DFT (PBEsol) predicts that w-GaN:Gd with Gd at 16.7% of cation sites ((0001)-oriented film at 0% biaxial strain, single Ga40Gd8N48 special quasirandom structure, monodomain) (remark: the same calculation in r2SCAN+rVV10 missed its lab check) has a d33,eff of a clamped film along the film normal of 4.43 pm/V. r2SCAN+rVV10 gives polar orthorhombic (Pca21) HfO2 with Ca on 3.12% of the cation sites and compensating vacancies on 1.56% of the O sites (one Hf31CaO63 quasi-random supercell as a single-domain (111) film, equibiaxial strain of -3%, Voigt axes set with 1 on the long axis and 3 on the polarization vector counted from the fluorite structure) (remark: not checked against measurements) a d33,eff of a clamped film along the film normal of -4.00 pm/V. DFT (PBEsol) predicts that calcium- and titanium-codoped wurtzite AlN, with 16.7% and 16.7% of cation sites occupied, respectively ((0001)-oriented film at -1% biaxial strain, single Al32Ca8Ti8N48 special quasirandom structure, monodomain) (remark: the same calculation in r2SCAN+rVV10 missed its lab check) has a d33,eff of a clamped film along the film normal of 5.83 pm/V. r2SCAN+rVV10 gives polar orthorhombic (Pca21) HfO2 ((101) film at -2% biaxial strain, single domain, axis 1 the long one and 3 along the polarization as counted from fluorite) (remark: not checked against measurements) a d33,eff of a clamped film along the film normal of -4.83 pm/V. DFT-LDA gives wurtzite GaN with Y on 16.7% of the cation sites ((0001) film at -3% biaxial strain, one quasi-random Ga40Y8N48 cell, single domain) (remark: the same calculation in r2SCAN+rVV10 missed its lab check) a d33,eff of a clamped film along the film normal of 2.05 pm/V. DFT (PBEsol) predicts that polar o-HfO2 with 6.25% of the cations replaced by Ti (one Hf30Ti2O64 quasi-random supercell as a single-domain (111) film, equibiaxial strain of +1%, Voigt axes set with 1 on the long axis and 3 on the polarization vector counted from the fluorite structure) (remark: not checked against measurements) has a d33,eff of a clamped film along the film normal of -1.19 pm/V. r2SCAN meta-GGA gives ferroelectric orthorhombic (Pca2_1) Hf0.5Zr0.5O2 with 3.12% uncompensated oxygen vacancies (per O site) (one Hf16Zr16O62 quasi-random supercell as a single-domain (001) film, equibiaxial strain of +2%, Voigt axes set with 1 on the long axis and 3 on the polarization vector counted from the fluorite structure) (remark: not checked against measurements) a d33,eff of a clamped film along the film normal of -7.27 pm/V. r2SCAN meta-GGA gives wurtzite AlN with Hf on 6.25% of the cation sites and compensating vacancies on 2.08% of the cation sites ((0001) film at -3% biaxial strain, one quasi-random Al44Hf3N48 cell, single domain) (remark: the same calculation in r2SCAN+rVV10 missed its lab check) a d33,eff of a clamped film along the film normal of 2.54 pm/V. r2SCAN meta-GGA predicts that zinc- and titanium-codoped wurtzite AlN, with 8.33% and 8.33% of cation sites occupied, respectively ((0001)-oriented film at 0% biaxial strain, single Al40Zn4Ti4N48 special quasirandom structure, monodomain) (remark: the same calculation in r2SCAN+rVV10 missed its lab check) has a d33,eff of a clamped film along the film normal of 5.06 pm/V. r2SCAN meta-GGA gives magnesium- and titanium-codoped wurtzite GaN, with 8.33% and 8.33% of cation sites occupied, respectively ((0001)-oriented film at -2% biaxial strain, single Ga40Mg4Ti4N48 special quasirandom structure, monodomain) (remark: the same calculation in r2SCAN+rVV10 missed its lab check) a d33,eff of a clamped film along the film normal of 1.57 pm/V. r2SCAN meta-GGA predicts that w-Al0.67Sc0.33N:Y with Y at 8.33% of cation sites ((0001)-oriented film at -3% biaxial strain, single Al28Sc16Y4N48 special quasirandom structure, monodomain) (remark: the same calculation in r2SCAN+rVV10 missed its lab check) has a d33,eff of a clamped film along the film normal of 6.42 pm/V. DFT-LDA predicts that w-GaN:Y with Y at 8.33% of cation sites ((0001)-oriented film at -1% biaxial strain, single Ga44Y4N48 special quasirandom structure, monodomain) (remark: the same calculation in r2SCAN+rVV10 missed its lab check) has a d33,eff of a clamped film along the film normal of 2.83 pm/V. DFT (PBEsol) predicts that polar o-ZrO2 with 6.25% of the cations replaced by Ce (one Zr30Ce2O64 quasi-random supercell as a single-domain (111) film, equibiaxial strain of 0%, Voigt axes set with 1 on the long axis and 3 on the polarization vector counted from the fluorite structure) (remark: not checked against measurements) has a d33,eff of a clamped film along the film normal of -2.68 pm/V. DFT (PBEsol) predicts that w-GaN:B with B at 8.33% of cation sites ((0001)-oriented film at +3% biaxial strain, single Ga44B4N48 special quasirandom structure, monodomain) (remark: the same calculation in r2SCAN+rVV10 missed its lab check) has a d33,eff of a clamped film along the film normal of 3.12 pm/V. DFT-LDA predicts that w-AlN:Sc with Sc at 16.7% of cation sites ((0001)-oriented film at +1% biaxial strain, single Al40Sc8N48 special quasirandom structure, monodomain) (remark: not checked against measurements) has a d33,eff of a clamped film along the film normal of 10.45 pm/V. r2SCAN+rVV10 predicts that w-GaN:In with In at 16.7% of cation sites ((0001)-oriented film at -1% biaxial strain, single Ga40In8N48 special quasirandom structure, monodomain) (remark: this method missed its lab check) has a d33,eff of a clamped film along the film normal of 2.03 pm/V. DFT (PBEsol) predicts that polar orthorhombic (Pca21) ZrO2 with Mg on 3.12% of the cation sites and compensating vacancies on 1.56% of the O sites (one Zr31MgO63 quasi-random supercell as a single-domain (111) film, equibiaxial strain of +1%, Voigt axes set with 1 on the long axis and 3 on the polarization vector counted from the fluorite structure) (remark: not checked against measurements) has a d33,eff of a clamped film along the film normal of -0.86 pm/V. DFT-LDA gives polar o-HfO2 with 6.25% of the cations replaced by Ce (one Hf30Ce2O64 quasi-random supercell as a single-domain (111) film, equibiaxial strain of +2%, Voigt axes set with 1 on the long axis and 3 on the polarization vector counted from the fluorite structure) (remark: not checked against measurements) a d33,eff of a clamped film along the film normal of -0.89 pm/V. r2SCAN meta-GGA gives cation-codoped polar orthorhombic Hf0.5Zr0.5O2 containing La (6.25% of cation sites) and Ta (6.25% of cation sites) (one Hf14Zr14La2Ta2O64 quasi-random supercell as a single-domain (001) film, equibiaxial strain of 0%, Voigt axes set with 1 on the long axis and 3 on the polarization vector counted from the fluorite structure) (remark: not checked against measurements) a d33,eff of a clamped film along the film normal of -4.30 pm/V. r2SCAN meta-GGA predicts that wurtzite Al0.67Sc0.33N with B on 16.7% of the cation sites ((0001) film at -1% biaxial strain, one quasi-random Al24Sc16B8N48 cell, single domain) (remark: the same calculation in r2SCAN+rVV10 missed its lab check) has a d33,eff of a clamped film along the film normal of 8.79 pm/V. r2SCAN+rVV10 predicts that polar orthorhombic (Pca21) Hf0.5Zr0.5O2 with Sr on 3.12% of the cation sites and compensating vacancies on 1.56% of the O sites (one Zr16Hf15SrO63 quasi-random supercell as a single-domain (111) film, equibiaxial strain of -3%, Voigt axes set with 1 on the long axis and 3 on the polarization vector counted from the fluorite structure) (remark: not checked against measurements) has a d33,eff of a clamped film along the film normal of -5.30 pm/V. r2SCAN+rVV10 gives zinc- and silicon-codoped wurtzite AlN, with 8.33% and 8.33% of cation sites occupied, respectively ((0001)-oriented film at -3% biaxial strain, single Al40Zn4Si4N48 special quasirandom structure, monodomain) (remark: this method missed its lab check) a d33,eff of a clamped film along the film normal of 1.97 pm/V. DFT (PBEsol) gives polar o-ZrO2 with 6.25% of the cations replaced by Ge (one Zr30Ge2O64 quasi-random supercell as a single-domain (111) film, equibiaxial strain of +1%, Voigt axes set with 1 on the long axis and 3 on the polarization vector counted from the fluorite structure) (remark: not checked against measurements) a d33,eff of a clamped film along the film normal of -1.82 pm/V. DFT-LDA predicts that polar orthorhombic (Pca21) ZrO2 ((111) film at +3% biaxial strain, single domain, axis 1 the long one and 3 along the polarization as counted from fluorite) (remark: not checked against measurements) has a d33,eff of a clamped film along the film normal of 1.29 pm/V.